In2TeS2 in No. 44 by r2SCAN+SOC (remark: doubtful: it includes the strain energy of another functional's geometry) → excess enthalpy over a mechanical mixture of Imm2 In2Te3 and Imm2 In2S3 13.18 meV/atom